Simulation summary

* AlCd<sub>2</sub>PN<sub>4</sub> (space group I-4): DD-RSH-CAM with spin-orbit coupling computed E<sub>g</sub> 3.25 eV
* potassium perchlorate (space group Fmm2): GGA-PBE computed E<sub>g</sub> 5.50 eV; vs experiment: KClO4 (Pnma): band gap 6.0 eV (approximate value)
* Cu<sub>7</sub>Na<sub>3</sub>S<sub>7</sub> (space group R3m): GGA-PBEsol mean atomic volume 16.9 Å³ per atom
* Sc<sub>2</sub>BiCsSe<sub>6</sub> (space group Cm): HSE06+D3 mean atomic volume 26.8 Å³ per atom
* cesium cadmium triiodide (space group Fmmm): HSE06 magnetization M 0.00 Bohr magnetons per atom
* HfCs<sub>2</sub>O<sub>3</sub> (space group Cmcm): r²SCAN with spin-orbit coupling valence-band-edge spin splitting calculated with r²SCAN 0.000 meV, Rashba parameter at the VBM (r2SCAN) 0.00 eV Å, spin splitting at the bottom of the conduction band with the r2SCAN meta-GGA 0.000 meV, r2SCAN Rashba coefficient α<sub>R</sub> at the CBM 0.00 eV Å, valley splitting at the valence band maximum (r2SCAN) 0.000 meV
* UFeSi2 (space group Pbcm): r²SCAN computed E<sub>g</sub> 0.00 eV
* KGaO2 (space group Pna21): r²SCAN density 3.82 g/cc, cohesive energy (E<sub>coh</sub>) 4.35 eV/atom; vs experiment: KGaO2 (Pbca): density 3.78 g/cm³
* Na2Cu(SO4)2·2H2O (space group P21/c): r²SCAN density 2.94 g/cc, cohesive energy (E<sub>coh</sub>) 4.08 eV/atom; vs experiment: density 2.9 g/cm³ (kroehnkite)
* RhMgF<sub>6</sub> (space group R-3): r²SCAN mean atomic volume 12.2 Å³ per atom
* YPS (space group P4/nmm): r²SCAN magnetization M 0.00 Bohr magnetons per atom
* TiBeN<sub>2</sub> (space group P-3m1): r²SCAN magnetization M 0.00 Bohr magnetons per atom
* FeTlCl<sub>4</sub> (space group Cm): r²SCAN+U+rVV10 enthalpy of formation -1.05 eV/atom
* Rh<sub>5</sub>Sc<sub>2</sub>B<sub>2</sub> (space group Pbam): r²SCAN density 8.29 g/cc, E<sub>compound</sub> − E<sub>competing</sub> phases 51 meV/atom, cohesive energy (E<sub>coh</sub>) 6.07 eV/atom, N(E<sub>F</sub>) 0.31 per eV per atom
* Ba<sub>3</sub>P<sub>14</sub> (space group C2): an optimally tuned hybrid (PBE-based) tuned short-range Hartree–Fock exchange fraction 20.4 %, second central moment of the Wannier function used in the tuning procedure 3.63 Å²
* PdRb<sub>2</sub>Se<sub>2</sub> (space group Immm): r²SCAN+rVV10 compression modulus 33 GPa